Calculated properties

* Si₂Ge₃C in #44: optB88-vdW (remark: doubtful: it includes the strain energy of another functional's geometry) energy of mixing from Si5C and Ge5C in the Imm2 structure 75.36 meV/atom